Calculated properties

[r²SCAN] Re (P6₃/mmc, #194), gallium on a lattice site (GaRe): net Bader charge of gallium = 0.17 e, magnetic moment on the Ga atom = 0 μ_B, relaxation volume = -0.3 Å^3, minimum Ga-Re distance = 2.76 Å
[r²SCAN] argutite (GeO₂), vacancy–gallium complex (VO–GaGe), charge -1, atom: Ga with 5 O at 1.87 to 1.91 Å, part of the defect (remark: the vacancy's electrons may be shared out unevenly): ground-state q_Bader(Ga) = 1.96 e
[r²SCAN] NbAl3 (I4/mmm), Ga migration by the vacancy mechanism, on Al's site, paired with a vacancy of Al: gallium Bader net charge in the minimum-energy state = -0.96 e, magnetic moment of Ga in the lowest-energy state = 0 μ_B, defect-induced volume change upon relaxation, lowest-energy state = -3.0 Å^3, shortest Ga–Al interatomic distance in the most stable configuration = 2.66 Å, shortest Ga–Nb interatomic distance in the most stable configuration = 2.84 Å
[r²SCAN] monoclinic Ga₂O₃, oxygen–hafnium complex (Oᵢ–Hf_Ga), charge -1, on the Ga site with 6 O at 1.94 to 2.07 Å, atom: Ga with 5 O at 1.89 to 1.91 Å, 1.9 Å from the defect: ground-state q_Bader(Ga) = 1.95 e, defect-induced change in the Bader charge on gallium = 0.04 e
[r²SCAN on r²SCAN+rVV10 geometries] bare In0.5Ga0.5As(110), surface Ga atom (bonded to 3 As, and to Cl of the adsorbate; 0.6 Å below the adsorbate-free surface's top heavy atom) beside intact adsorbed HfCl4, coverage 0.69 per nm² (remark: the alloy is an ordered stand-in): Bader atomic charge q(Ga) in the electronic ground state = 0.78 e, Ga Bader charge (core-hole state, incl. hole charge) = 0.72 e
[r²SCAN] Ir1 Si1 (Pnma, #62), gallium incorporated on the iridium sublattice (GaIr): net Bader charge of gallium = 0.61 e, magnetic moment on the Ga atom = 0 μ_B, relaxation volume = 4.3 Å^3, minimum Ga-Si distance = 2.50 Å, minimum Ga-Ir distance = 2.64 Å
[r²SCAN on r²SCAN+rVV10 geometries] bare GaN(10-10), surface Ga atom (bonded to 3 N, and to C of the adsorbate; 0.1 Å above the adsorbate-free surface's top heavy atom) beside intact adsorbed C2H4, coverage 1.01 per nm²: Bader atomic charge q(Ga) in the electronic ground state = 1.49 e, Ga Bader charge (core-hole state, incl. hole charge) = 1.77 e
[r²SCAN+rVV10] single Ga atom on freestanding 1T-ZrS₂ monolayer with two S vacancies at nearest sites on opposite faces, at the relaxed adatom position: Ga Bader charge = 0.21 e, shortest Ga-S distance = 2.64 Å, shortest Ga-Zr distance = 3.27 Å
[r²SCAN on r²SCAN+rVV10 geometries] clean GaAs(110) surface, surface Ga atom (bonded to 3 As, and to N of the adsorbate; 0.2 Å below the adsorbate-free surface's top heavy atom) beside intact adsorbed SiMe2(NMe2)2, θ = 0.74 nm⁻²: Bader atomic charge q(Ga) in the electronic ground state = 0.84 e, Ga Bader charge (core-hole state, incl. hole charge) = 0.80 e